Calculated properties

Pb2SeTe (space group P3m1) by DFT (PBEsol) => frequency of the lowest Γ-point optical mode (negative values denote imaginary frequencies) 28.27 1/cm
CsCl-type ZnY, biaxial ε_∥ = +2%, (111) plane by DFT (r2SCAN) => frequency of the lowest Γ-point optical mode (negative values denote imaginary frequencies) 133.1 1/cm
8H-carborundum, +3% biaxial strain in (0001), no Poisson relaxation by DFT (PBEsol) => frequency of the lowest Γ-point optical mode (negative values denote imaginary frequencies) 109.0 1/cm, average ε_∞ 7.348; vs measured: unstrained SiC (3C, F-43m): electronic permittivity = 6.52 (index squared extrapolated to zero photon energy, refractive index extrapolation)
Ni3ZnN (space group Pm-3m), on the lattice of Mn3ZnN by PET-OMat-S (machine-learned potential) => frequency of the lowest Γ-point optical mode (negative values denote imaginary frequencies) 132.7 1/cm
Co4Ni4Ge3Si5 (space group Pm) by MACE-MPA-0 (machine-learned potential) => frequency of the lowest Γ-point optical mode (negative values denote imaginary frequencies) 111.8 1/cm
antifluorite dilithium sulfide by DFT (PBE) => frequency of the lowest Γ-point optical mode (negative values denote imaginary frequencies) 321.1 1/cm, average ε_∞ 3.887
spinel CdY2S4, pressurized to 1.5 GPa by DFT (PBEsol) => frequency of the lowest Γ-point optical mode (negative values denote imaginary frequencies) 48.80 1/cm, optical birefringence (extraordinary minus ordinary) 0.000
tetragonal lanthanum oxide chloride by PET-OMat-S+D3(BJ) (machine-learned potential) => frequency of the lowest Γ-point optical mode (negative values denote imaginary frequencies) 112.0 1/cm